First-principles data

ZrTaB4 (P6/mmm) was studied in DFT-LDA, where its formation energy from the elements equals -0.93 eV per atom. InAl6Sb3As4 (C2/m) was studied in GGA-PBEsol (remark: without LO-TO splitting), where its maximum zone-center phonon frequency (no LO-TO splitting) equals 274 cm^-1. TiCo2Nb (Fm-3m) was studied in SevenNet-0 (machine-learned potential), where its formation energy from the elements equals -0.21 eV per atom. RuW2Ta (F-43m) was studied in GGA-PBEsol, where its single-crystal elastic constant C44 equals 126.8 GPa, its Drude ħω_p (rms average over x, y and z) equals 5.338 eV, its ρ × λ (directional average) equals 8.784 10⁻¹⁶ Ω m², its Poisson's ratio (Voigt–Reuss–Hill average) equals 0.315, its aggregate compressional wave velocity V_P equals 5.158 km/s and its transverse sound velocity v_t of the polycrystalline aggregate equals 2.679 km/s. Within HISS, InIr2Ti (I4/mmm) is found to have a volume of 15.3 A^3/atom. LuBaO6I (P312) (+1% isotropic strain within the (0001) plane) was studied in MACE-MPA-0 (machine-learned potential), where its total energy per atom referenced to zero strain equals 2.146 meV/atom and its ⟨σ_∥⟩ (tension positive) equals 1.980 GPa. Within HSE03, Ca2PI (P-3m1) is found to have a calculated min. direct gap of 1.988 eV. Within GGA-PBEsol, LiIrSe2 (R-3m) (on the lattice of LiIrS2) is found to have a frequency of the lowest Γ-point optical mode (negative values denote imaginary frequencies) of 170.5 cm^-1. Within SOGGA, MnGa (P213) (at 15 GPa) is found to have a volume of 11.8 A^3/atom. ZrMoS3Te (P3m1) (at 4 GPa) was studied in r²SCAN+D3(BJ), where its volume equals 19.8 A^3/atom. Within PET-OMat-S (machine-learned potential), Al3Zn2IrY3 (P-62m) is found to have an isotropic shear modulus μ (Hill approximation) of 39.13 GPa, an isotropic Young's modulus in the Voigt–Reuss–Hill (VRH) scheme of 101.1 GPa, a single-crystal elastic constant C11 of 122.2 GPa, a single-crystal elastic constant C12 of 44.90 GPa, a single-crystal elastic constant C13 of 70.60 GPa and a single-crystal elastic constant C33 of 115.7 GPa. Ti2HfN2 (Immm) (under 5 GPa) was studied in r²SCAN, where its frequency of the lowest Γ-point optical mode (negative values denote imaginary frequencies) equals 156.4 cm^-1. PdSe2Br2Cl4 (P-1) (under 4 GPa) was studied in HSE06+D3 (remark: without LO-TO splitting), where its maximum zone-center phonon frequency (no LO-TO splitting) equals 428 cm^-1. Within PET-MAD-S 1.6+D3(BJ) (machine-learned potential), NaBrF2 (P63/mmc) is found to have a formation energy from the elements of -1.89 eV per atom. Pt2AgAu (P2/m) (-1% biaxial strain in the (001) plane) was studied in SOGGA (remark: without LO-TO splitting), where its maximum zone-center phonon frequency (no LO-TO splitting) equals 218 cm^-1. Within PET-OMat-S (machine-learned potential), OsTaLiGe (F-43m) is found to have an aggregate compressional wave velocity V_P of 4.829 km/s, a transverse sound velocity v_t of the polycrystalline aggregate of 2.596 km/s and a Debye characteristic temperature from elastic data of 353.3 K.